First-principles data

crystal; case; theory; remark; mean energy of the second-lowest majority-spin V d level in the conduction band above the valence band edge [eV]; second-lowest majority-spin V d resonant band minimum in the conduction band relative to the VBM [eV]; top of the second-lowest spin-majority V d sub-band lying in the conduction band relative to the valence band maximum [eV]; occupation of the second-lowest majority-spin V d level in the CB [%]; share on V of the second-lowest majority-spin V d level in the conduction band [%]
C2/m β-Ga₂O₃ with 8.33% V-for-Ga substitution (3.2×10²¹ dopants per cm³); periodic array of neutral dopants, site beside 6 O, at the undoped r2SCAN lattice, no spin-orbit coupling; HSE06 on r2SCAN geometries; not checked against measurements; 7.22; 6.61; 7.67; 0.0; 58